Simulation summary

crystal; system; functional; remark; D(0 K) [eV]
gas-phase dissociation SbMe2(NHMe)⁺ → SbMe2 + NHMe⁺ (rearranged); -; ωB97M-V//ωB97X-D3(BJ); not checked against measurements; 0.84
gas-phase fragmentation [GeHI3]⁺ (rearranged structure) → [GeHI2]⁺ + I; -; ωB97M-V//ωB97X-D3(BJ); not checked against measurements; 0.87
gas-phase fragmentation reaction [RuF2(OH)]⁺ → [OH]⁺ + RuF2; -; ωB97M-V//ωB97X-D3(BJ); not checked against measurements; 5.59
gas-phase dissociation HfCl3(NHtBu)⁻ → HfCl3⁻ + NHtBu; -; ωB97M-V//ωB97X-D3(BJ); not checked against measurements; 3.84
gas-phase fragmentation of the GeH(OH)⁻ anion to Ge(OH)⁻ and atomic hydrogen; -; ωB97M-V//ωB97X-D3(BJ); not checked against measurements; 2.83
gas-phase dissociation MoO2Cl2(NMe3)⁻ → MoO2Cl2⁻ + NMe3; -; ωB97M-V//ωB97X-D3(BJ); not checked against measurements; 0.52
gas-phase dissociation Nb(NtBu)(NEt2)⁺ (rearranged) → Nb(NEt2) + NtBu⁺ (rearranged); -; ωB97M-V//ωB97X-D3(BJ); not checked against measurements; 5.74
the gas-phase dissociation GeHFCl⁻ → GeHCl + F⁻; -; ωB97M-V//ωB97X-D3(BJ); not checked against measurements; 3.30
the gas-phase dissociation SiCl3(NHtBu)⁻ → SiCl3 + NHtBu⁻; -; ωB97M-V//ωB97X-D3(BJ); not checked against measurements; 4.01
gas-phase dissociation AuCl(CNMe)⁺ → AuCl + CNMe⁺; CNMe: methyl isocyanide; ωB97M-V//ωB97X-D3(BJ); not checked against measurements; 4.85
gas-phase dissociation WOF4(OMe2)⁻ → WF4(OMe2)⁻ (as loosely held pieces) + O; -; ωB97M-V//ωB97X-D3(BJ); not checked against measurements; 7.44
gas-phase dissociation BCl2(NEtMe)⁻ → BCl(NEtMe)⁻ + Cl; -; ωB97M-V//ωB97X-D3(BJ); "not checked against measurements; the ion is at best metastable; a dipole-bound anion wouldn't show in this basis"; 3.85
gas-phase elimination of atomic chlorine from AlCl2(NiPr2)⁺ yielding AlCl(NiPr2)⁺; -; ωB97M-V//ωB97X-D3(BJ); not checked against measurements; 3.45
gas-phase dissociation HfCp2Cl⁻ → HfCpCl⁻ + Cp; -; ωB97M-V//ωB97X-D3(BJ); not checked against measurements; 4.29
gas-phase dissociation SnMe3Br⁻ → SnMe2Br + CH3⁻; -; ωB97M-V//ωB97X-D3(BJ); not checked against measurements; 3.20
the gas-phase dissociation ReO2(NMe2)⁺ → ReO2 + NMe2⁺; -; ωB97M-V//ωB97X-D3(BJ); "not checked against measurements; a ground state's spin is unsure; the ion is taken intact, though it has a lower isomer"; 4.80
gas-phase dissociation ZnCpCl⁺ (rearranged) → ZnCp⁺ + Cl; -; ωB97M-V//ωB97X-D3(BJ); not checked against measurements; 3.31
gas-phase dissociation BCl(NEt2)⁻ → B(NEt2) + Cl⁻; -; ωB97M-V//ωB97X-D3(BJ); not checked against measurements; 0.74
gas-phase dissociation Ge(OMe)⁺ → Ge⁺ + OCH3; -; ωB97M-V//ωB97X-D3(BJ); not checked against measurements; 4.86
gas-phase dissociation Te(OH)(OiPr)⁺ → Te(OiPr)⁺ + OH; -; ωB97M-V//ωB97X-D3(BJ); not checked against measurements; 2.97
reaction PH2(SiH3)⁺(g) → PH2⁺(g) + SiH3(g); -; ωB97M-V//ωB97X-D3(BJ); not checked against measurements; 3.74
loss of H⁻ from gaseous GaHFCl⁻ to give GaFCl; -; ωB97M-V//ωB97X-D3(BJ); not checked against measurements; 3.69
gas-phase dissociation InMe(NHMe)⁻ → InMe⁻ + NHMe; -; ωB97M-V//ωB97X-D3(BJ); not checked against measurements; 2.72
gas-phase dissociation c-C4H7F⁺ → C4H7⁺ (SMILES [CH]1CCC1) + F; parent molecule: fluorocyclobutane; ωB97M-V//ωB97X-D3(BJ); not checked against measurements; 1.98
loss of Cl⁻ from gaseous LaCl3(AsH3)⁻ to give LaCl2(AsH3); -; ωB97M-V//ωB97X-D3(BJ); not checked against measurements; 3.00
gas-phase elimination of atomic chlorine from SiCl3(NiPr2)⁺ yielding SiCl2(NiPr2)⁺; -; ωB97M-V//ωB97X-D3(BJ); not checked against measurements; 2.91
formation of the Cl⁺ fragment ion from gaseous RhFCl⁺ by neutral loss of RhF; -; ωB97M-V//ωB97X-D3(BJ); "not checked against measurements; a ground state's spin is unsure"; 5.81
the gas-phase dissociation TiCp⁻ → Ti⁻ + Cp; -; ωB97M-V//ωB97X-D3(BJ); "not checked against measurements; unsure, as CCSD(T) disagrees; a ground state's spin is unsure"; 3.86
gas-phase dissociation SiF3(SMe)⁺ → SiF3 + SMe⁺; -; ωB97M-V//ωB97X-D3(BJ); not checked against measurements; 3.49
gas-phase elimination of atomic fluorine from ReOF3⁺ yielding ReOF2⁺; -; ωB97M-V//ωB97X-D3(BJ); "not checked against measurements; a ground state's spin is unsure"; 3.99
gas-phase dissociation AlCl(NHMe)⁺ → AlCl⁺ + NHMe; -; ωB97M-V//ωB97X-D3(BJ); not checked against measurements; 4.19
the gas-phase dissociation GeCl2(py)⁻ → GeCl2⁻ + pyridine; py: pyridine; ωB97M-V//ωB97X-D3(BJ); not checked against measurements; 0.61